DFT results

Task: estimate the PBEsol+DMFT result for a Pb_Si center (site 2 of 2) in CaZrMn₄Si₄ in #123 (on 1 of 16 sublattice sites).
Answer: maximum long-time d-shell magnetic moment in the paramagnetic phase 1.998 Bohr magnetons and largest instantaneous d-shell magnetic moment 2.630 Bohr magnetons

Task: estimate the DFT (PBEsol) result for Ca₃Ni₂Sn₄(010) surface in #12 (thickness t = 4.6 Å).
Answer: DOS within ~0.2 eV of EF 0.707 states/eV per atom

Task: estimate the r2SCAN+D3(BJ) result for a P_Sn center in BiGaSnTe in #160 (on 1 of 7 sublattice sites).
Answer: DOS within ~0.4 eV of EF 0.157 states/eV per atom

Q: What does r2SCAN meta-GGA give for Ca₄AlSn₃(101) surface in #140 (thickness t = 5.3 Å)?
A: The surface energy is 0.76 J m-2.

Q: What does HSE06 hybrid DFT give for Al₃B₂P₄As(010) surface in #8 (thickness t = 5.3 Å)?
A: The theoretical smallest direct gap is 0.672 eV.

Task: estimate the DFT-LDA result for Pd₂Au₃Sn₂(100) surface in #12 (thickness t = 4.6 Å) (remark: doubtful: it includes the strain energy of another functional's geometry).
Answer: surface energy 1.48 J m-2

Q: What does r2SCAN meta-GGA give for BaScAuS₃(110) surface in #63 (thickness t = 3.8 Å)?
A: The electron affinity is 3.24 eV.

Task: estimate the HSE06 hybrid DFT result for Pb₆Te₃Se₂S in #25.
Answer: ΔEf -0.50 eV/atom

Q: What does DFT (PBEsol) give for beta-Co₂P₂O₇?
A: The largest single-site spin moment (m_max) is 2.567 Bohr magnetons.

Q: What does DFT (PBEsol) give for Pu₄S₃OF₄ in #121 (remark: doubtful)?
A: The DOS within ~0.4 eV of EF is 1.698 states/eV per atom and the spin polarisation in the vicinity of the Fermi level is 100 %.

Task: estimate the SevenNet-l3i5 (machine-learned potential) result for CuFeSb in R3m.
Answer: elastic stiffness constant C44 10.10 GPa, Poisson's ratio νH in the Hill approximation 0.406, longitudinal sound speed in the polycrystalline material 3.804 km/s, aggregate shear-wave velocity VS 1.515 km/s and elastic-constant Debye temperature TD 200.5 K

Task: estimate the HSE06 hybrid DFT result for a Sn_Al center (7-fold site) in Mg₃Ag₂Al₇ in #166 (on 1 of 28 sublattice sites) (remark: doubtful).
Answer: DOS within ~0.4 eV of EF 0.280 states/eV per atom

Task: estimate the rev-vdW-DF2 result for Sc₂BiS(112̄0) surface in #166 (thickness t = 7.6 Å).
Answer: DOS within ~0.2 eV of EF 0.576 states/eV per atom

Q: What does HSE06 hybrid DFT give for Hg substituting for Au (14-fold site) in Mg2Au3Ag3 in Immm (1 in 12)?
A: The substitution energy is 0.42 eV.

Task: estimate the DFT (PBEsol) result for PrSF(100) surface in #129 (thickness t = 3.9 Å).
Answer: magnetic moment 0.67 Bohr magnetons per atom

Task: estimate the HSE06 hybrid DFT result for Ti₃TaRu₂(110) surface in #123 (thickness t = 6.5 Å).
Answer: theoretical E_gap 0.00 eV